Computed values

ZrAg3Te4 (100) surface [P-43m]
functional: r2SCAN+rVV10
surface energy: 0.42 J/m2